Calculated properties

With EAM (force field), we obtain for TiCo4Pt (F-43m) (remark: without LO-TO splitting) a highest optical phonon frequency at Γ of 446 1/cm.

With r²SCAN, we obtain for monoclinic ordered La2Ru2Al0.5Ga0.5 (C2) (under biaxial strain of +2.4% in the (100) plane) an electronic density of states near the Fermi level (within about 0.2 eV) of 0.421 states/eV per atom, a strain-induced change in total energy of 7.327 meV atom⁻¹ and an average in-plane normal stress (+ tensile, − compressive) of 2.268 GPa.